formula, space group, method, unscreened plasma frequency [eV], Fermi velocity v_F (rms) [×10⁵ m/s], ρλ [×10⁻¹⁶ Ω m²], minimum plasma frequency [eV], highest plasma frequency ω_p in any direction [eV], ρλ along the most favorable axis [×10⁻¹⁶ Ω m²]
CuZnSeS, R3m, r2SCAN, 3.67, 4.38, 16.7, 3.27, 3.86, 15.2
CsYInTe3, P21/m, r2SCAN+rVV10, 1.25, 2.49, 84.0, 0.44, 1.52, 54.6